{"formula": "monoclinic (P21/c) HfO2 with Sc on 12.5% of the cation sites and F on 6.25% of the anion sites", "case": "stress-free, one quasi-random Hf28Sc4O60F4 cell", "xc": "GGA-PBEsol", "remark": "not checked against measurements", "ΔE vs. Pca2_1 [meV per formula unit]": -59.1}
{"formula": "gas-phase fragmentation of precursor ion SiH3OO⁺ to product ion O2⁺ and neutral SiH3", "case": "parent molecule: silylperoxyl radical", "xc": "ωB97M-V//ωB97X-D3(BJ)", "remark": "not checked against measurements; the ion is at best metastable", "dissociation energy D_0 [eV]": 4.94}